Simulation summary

the gas-phase reaction Mo((CH3)3CN)2(N(CH3)2)2 → Mo((CH3)3CN)2(CH3NCH2) + HN(CH3)2 / r2SCAN-D4//PBE0-D3(BJ) (remark: not checked against measurements) / molar reaction enthalpy at 298 K 220.8 kJ/mol
the gas-phase reaction SiH2F2 → SiHF2 + H / ωB97M(2)//PBE0-D3(BJ) (remark: not checked against measurements) / molar reaction enthalpy at 298 K 403.5 kJ/mol
gas-phase silylation reaction Ga(CH₃)₃ + SiHCl₃ → Ga(SiCl₃)(CH₃)₂ + CH₄ / PBE0-D3(BJ)//ωB97X-D3(BJ) (remark: not checked against measurements) / ΔH of reaction at 298 K -46.3 kJ/mol
gas-phase proton-transfer reaction ScCl₃ + HI → ScCl₂I + HCl / ωB97M-V//ωB97X-D3(BJ) (remark: this method missed its lab check on transition metals' reaction enthalpies) / ΔH of reaction at 298 K 13.4 kJ/mol / Gibbs free energy of reaction at 100 °C and 1 bar 11.3 kJ/mol / Gibbs free energy of reaction at 200 °C and 1 bar 11.0 kJ/mol / Gibbs free energy of reaction at 300 °C and 1 bar 10.6 kJ/mol / Gibbs free energy of reaction at 400 °C and 1 bar 10.3 kJ/mol
the gas-phase oxidative addition Ir(C2H4)Cp + SiH2Cl2 → Ir(SiH2Cl)(C2H4)CpCl / ωB97M-V//ωB97X-D3(BJ) (remark: this method missed its lab check on transition metals' reaction enthalpies) / ΔH of reaction at 298 K -179.0 kJ/mol / Gibbs free energy of reaction at 100 °C and 1 bar -110.5 kJ/mol / Gibbs free energy of reaction at 200 °C and 1 bar -91.7 kJ/mol / Gibbs free energy of reaction at 300 °C and 1 bar -73.0 kJ/mol / Gibbs free energy of reaction at 400 °C and 1 bar -54.4 kJ/mol
gas-phase reaction Al(iPr-amd)I2 → Al(CH3CH(CH3)NC(CH3)NCHCH3)I2 + CH3, iPr-amd: N,N'-diisopropylacetamidinate / RPBE//PBE0-D3(BJ) (remark: not checked against measurements) / molar reaction enthalpy at 298 K 264.3 kJ/mol
gas-phase ligand exchange Ru(C2H5)Cp(CO)2 + BH3 → RuHCp(CO)2 + BH2CH2CH3 / PW6B95-D3(BJ)//ωB97X-D3(BJ) (remark: not checked against measurements) / ΔH of reaction at 298 K -79.6 kJ/mol
the gas-phase reaction MoCl4 → MoCl3 + Cl / ωB97M(2)//PBE0-D3(BJ) / molar reaction enthalpy at 298 K 331.5 kJ/mol